Task: estimate the GGA-PBEsol result for O1 V2 in P3̄m1, No. 164.
Answer: volume 10 A^3/atom